Computed values

When MgPd2Zn3 (C2/m) is calculated with r2SCAN, the 4d-projected local density of states at the Fermi level per eV per palladium atom is 0.13 and the 3d-projected local density of states at the Fermi level per eV per zinc atom is 0.006.